{"formula": "low-density a-InGaZnO4 (ρ = 5.24 g/cm³)", "case": "O atom (of a hydroxyl; neighbours Zn at 1.91 Å (which has 4 O), Zn at 2.03 Å (4 O); H at 1.005 Å; 1.0 Å from the defect) at interstitial H (charge -1; as a hydroxyl; nearest metals Zn at 2.4 Å, Zn at 2.4 Å, Ga at 2.6 Å, In at 2.9 Å and In at 3.5 Å)", "xc": "r2SCAN meta-GGA", "remark": "not checked against measurements; a learned potential made the glass; it may ionize in a larger cell; metals trap two of the electrons, and in HSE06 such forms are almost never as stable as charge +1; without the cell's charged background, about 0.2 eV higher per unit of positive charge; with the core hole its sign may differ", "initial-state O 1s binding-energy shift (relative to its element's mean in the defect-free film) [eV]": -0.05, "initial-state O 1s binding-energy shift (relative to the same atom without the defect) [eV]": 0.41}